Calculated properties

Mn3Rh2Pt in P-3m1, (10-10) surface, 7.4 Å film by DFT (r2SCAN) -> E_surf 2.2 J/m2
Fe3Co2Ni in P3m1, (11-20) face, 3.7 Å thick layer by hybrid DFT (HSE06) (remark: not the ground state; doubtful: it includes the strain energy of another functional's geometry) -> E_surf 1.8 J/m2
Sc2Ir6B in Fm-3m, (111) face, 4.6 Å thick layer by hybrid DFT (HSE06) (remark: doubtful: it includes the strain energy of another functional's geometry) -> E_surf 2.6 J/m2
WRuCu2Al6 in Amm2, (010) face, 6.4 Å thick layer by DFT (r2SCAN) -> E_surf 1.5 J/m2